Mg2SnSiN4 (space group I-4) by r²SCAN -> minimum optical phonon frequency ω_min at the Γ point (imaginary modes negative) 235.5 1/cm, one-third of the trace of the high-frequency dielectric tensor 4.805, long-wavelength index of refraction (isotropic average) 2.192, extraordinary minus ordinary refractive index 0.083
Ti₂SrKO₆ (space group P4/mmm, #123) by HSE -> minimum optical phonon frequency ω_min at the Γ point (imaginary modes negative) -90.11 1/cm
ordered Cd₀.₅Hg₀.₅Se (space group P4/mmm, #123) by WC -> minimum optical phonon frequency ω_min at the Γ point (imaginary modes negative) 33.26 1/cm
Cd2SiO4 (space group C2/m) by GGA-PBEsol -> minimum optical phonon frequency ω_min at the Γ point (imaginary modes negative) 72.64 1/cm